{"formula": "Ge(111) surface covered with adsorbed chlorine", "case": "reaction GeH4(g) + Cl* → GeH3* + HCl(g) (exchange with a surface group; the two bonds swap partners) at a surface Ge atom, cell cross-section 1.25 nm² parallel to the surface", "xc": "HSE06-D3(BJ)//r2SCAN+rVV10", "remark": "not checked against measurements", "adsorption energy before reaction (negative if bound) [eV]": -0.19, "reaction energy from separated reactants to separated products [eV]": -0.14}